Calculated properties

We ran ωB97M-V//r²SCAN+rVV10 on an inhibitor layer of octylphosphonic acid (bound by OctPO3H2 + OH* → PC8H18O3* + H2O) on model SiOCH: methylated a-SiO$_{2}$, 2.8 Si-CH$_{3}$ nm⁻², 1.4 OH nm⁻² (1.45 nm² cell) (remark: r2SCAN+rVV10 missed its lab check on layers' densities and losses; another form might fill its gaps; one patch of a glass that a learned potential made; the slab may have a lower form) and found that its mean reaction energy of the molecules added between 0 and 0.7 per nm² is -0.79 eV and its mean reaction energy of the molecules added between 0.7 and 1.4 per nm² is 0.10 eV. We ran HSE06 on r²SCAN geometries on an O atom (neighbours Ga at 1.84 Å (which has 3 O), Zn at 1.95 Å (4 O), In at 2.16 Å (6 O); 3.06 Å from the defect) at an O vacancy (charge 0; the missing O was bonded to 1 In, 2 Ga and 1 Zn; nearest metals Ga at 1.7 Å, Zn at 1.8 Å, In at 2.4 Å, Ga at 2.5 Å and Ga at 3.4 Å) in InGaZnO$_{4}$ (amorphous, low density, 5.53 g/cm³) (remark: such values missed their lab check; a learned potential made the glass) and found that its oxygen-17 quadrupolar coupling C_Q is 4.50 MHz and its electric field gradient asymmetry parameter is 0.75. When a Gd$_{\mathrm{Hf}}$ center in o-hafnium(IV) oxide [Pca2$_{1}$] is calculated with r2SCAN, the nearest-neighbour Gd–O distance, charge state +1 is 2.13 angstrom, the Gd dopant offset from the lattice site at q = +1 is 0.25 angstrom, the nearest-neighbour Gd–O distance, charge state 0 is 2.17 angstrom and the Gd dopant offset from the lattice site at q = 0 is 0.07 angstrom. When the reaction N(CH3)2* → CH3NCH2* + H* on Mo(111) is calculated with rev-vdW-DF2 (remark: not checked against measurements), the reaction energy with each species adsorbed separately is -0.30 eV. We ran PBEsol on the band of the O-H stretch of OH bonded to Ge (3 modes per cell) at the reacting site before the step O-H* + MoO2Cl2 → O-MoO2Cl* + HCl on OH/H-terminated Ge(100)-(2×1) (one of each per dimer, all OH on the same side of the dimer row) (1.3 nm² cell) and found that its average length of the bonds undergoing the stretching vibration is 0.976 angstrom. When splitting of CH$_{3}$C(C)CC(CH)CH$_{3}$* into co-products CH$_{3}$C(C)CH* and CH$_{3}$CC* on the (10$\bar{1}$1) face of ruthenium is calculated with r²SCAN+rVV10//rev-vdW-DF2 (remark: the same calculation in rev-vdW-DF2 missed its lab check), the E$_{a}$ from the adsorbed reactant is 0.81 eV. We ran LDA on O-substituted wurtzite Al$_{0.75}$Sc$_{0.25}$N (anion-site fraction 6.25%) with compensating cation vacancies (cation-site fraction 2.08%) ((0001) film at +1% biaxial strain, one quasi-random Al35Sc12N45O3 cell) (remark: not checked against measurements) and found that its longitudinal wave velocity along the c axis at constant electric displacement is 8.88 km/s. When the band of the Si-H stretch of SiH bonded to three Si (one mode per cell) at the reacting site after the step SiH2CH3* → SiH* + CH4(g) (at two bonded surface atoms (Si-SiH2CH3 and Si-H)) on otherwise hydrogen-covered silicon (110) face (1.3 nm² cell) is calculated with PBEsol (remark: the product may have lower forms), the harmonic normal-mode frequency is 2091 cm-1. When the reaction [C5H7O2]* + MoCl5 → Cl* + [C5H7O2]MoCl4 at a full inhibitor layer of acetylacetone (enol) (bound by Hacac + NH2* → C5H7O2* + NH3; 3.4 per nm²), less one molecule per cell, on amorphous Si$_{3}$N$_{4}$ with surface densities of 4.3 NH$_{2}$ and 4.3 NH per nm² (1.16 nm² cell) is calculated with rev-vdW-DF2//r²SCAN+rVV10 (remark: not checked against measurements; its edge-sharing tetrahedra may be unusually reactive; one patch of a glass that a learned potential made; the slab has a lower form), the transition-state energy relative to the separated reactants is 1.79 eV, the E$_{a}$ from the adsorbed state is 3.16 eV, the E(adsorbed products) − E(separated reactants) is -0.14 eV and the ΔE$_{rxn}$ (separated reactants → separated products) is -0.72 eV. We ran one-shot HSE06 on r²SCAN+rVV10 orbitals and geometries on the 4-cation-layer free-standing (100) slab of C2/m θ-Al$_{2}$O$_{3}$ (indexed on a 11.8 × 2.9 × 5.6 Å cell, bare) (remark: not checked against measurements; the k-mesh can miss a band edge) and found that its EA (bulk band edge, mean of both faces) is 1.33 eV. We ran PBEsol on B solute at the Σ9(221)[1$\bar{1}$0] STGB in fcc Ir (one solute atom per 0.89 nm²) (remark: the same calculation in r2SCAN missed its lab check) and found that its impurity segregation energy at the preferred site with respect to an interstitial position in bulk Ir (negative = exothermic) is -1.90 eV. When a vacancy of P in zinc-blende GaP [F-43m] (in its lowest form at each charge) is calculated with r2SCAN (remark: not checked against measurements), the triply degenerate eigenvalue of the elastic dipole tensor (q = +3, E$_{F}$ = E$_{v}$, > 0 for dilatation of the crystal) is 11.8 eV. When Hf(NMe2)4 adsorbed on 4H-SiC(0001), with one OH on each top Si atom (coverage 1.02 per nm², reacted: HfC8H25N4 (with H from the surface, on O)) is calculated with RPBE-D3//r²SCAN+rVV10 (remark: not checked against measurements; an idealized termination; other products may be lower), the reactive adsorption energy relative to the gas-phase molecule (negative = exothermic) is -1.35 eV. We ran PBEsol ΔSCF on r²SCAN+rVV10 geometries on a surface Al atom (bonded to 6 Ni and 4 Al, and to C of the adsorbate; level with the adsorbate-free surface's top heavy atom; one of 2 alike) beside intact adsorbed CF on clean NiAl(110) surface (coverage 1.08 per nm²) (remark: its lab check passed, but had no case like this; at best metastable, as a reacted form is lower) and found that its Al 2p3/2 relative binding energy (substrate line set to zero) is 0.13 eV. We ran ωB97M-V//ωB97X-D3(BJ) on gas-phase negative ion formation via e⁻ + TiCl$_{4}$(NH$_{3}$) → TiCl$_{3}$(NH$_{3}$) + Cl⁻ (remark: not checked against measurements) and found that its thermochemical threshold at 0 K is -0.60 eV. When grain boundary diffusion of C along the Σ5 (210)[001] symmetric tilt grain boundary in fcc Rh is calculated with RPBE (remark: the same calculation in r2SCAN missed its lab check), the energy penalty for substitutional occupancy by C relative to its most stable state there is 1.23 eV and the excess energy of C on an interstitial site over the most favorable C configuration there is 0.00 eV. When an O vacancy (charge +1; the missing O was bonded to 3 Ga; nearest metals Ga at 1.9 Å, Ga at 2.2 Å, Ga at 2.2 Å, Ga at 3.3 Å and In at 3.3 Å) in amorphous indium gallium oxide with an atomic In:Ga ratio of 1:1 is calculated with HSE06 on r²SCAN geometries (remark: not checked against measurements; a learned potential made the glass; it may ionize in a larger cell; this form is never the stable one in HSE06), the second-moment width √M$_{2}$ of the full In, Ga and H ESR hyperfine envelope is 81.5 mT, the standard deviation of the full EPR spectrum due to In, Ga and H hyperfine splittings excluding the largest-contributing nucleus is 27.6 mT and the normalized participation ratio of the spin density (~180-atom cell) is 0.039. When the gas-phase ion-pair formation e⁻ + Ga(OMe)2 → Ga(OMe)⁺ + OCH3⁻ + e⁻ is calculated with ωB97M-V//ωB97X-D3(BJ) (remark: not checked against measurements), the thermochemical threshold at 0 K is 8.84 eV. When CHCHCHCHCH(ads) → CHCHCHCH(ads) + CH(ads) on mixed-terminated (N/Ti) TiN(100) is calculated with harmonic transition-state theory on r²SCAN+rVV10//rev-vdW-DF2 (remark: the same calculation in rev-vdW-DF2 missed its lab check on barriers), the log10(k$_{f}$/s⁻¹) at 200 °C is -4.1, the log10(k$_{f}$/s⁻¹) at 300 °C is -1.1, the log10(k$_{f}$/s⁻¹) at 400 °C is 1.0 and the log10 of the site-normalized backward rate constant in s⁻¹ at unit coverages, 300 °C is 7.8. We ran r²SCAN ΔSCF on HSE06 geometries on a Hf atom (bonded to 5 O at 1.96 to 2.31 Å and 1 Hf at 3.63 Å; 2.1 Å from the defect's centre; 0.9 Å into the amorphous HfO2 from the interface) at an O vacancy (charge 0; 2.7 Å into the amorphous HfO2 from the interface) in a stack of all-amorphous HfO$_{2}$-on-SiO$_{2}$ stack (remark: atoms' shifts narrowly missed their lab check; one small model of the interface; the frozen core made Hf's shifts 21% too large in test molecules) and found that its Hf 4f core-level shift (CLS) referenced to the same atom in the defect-free cell is -0.79 eV.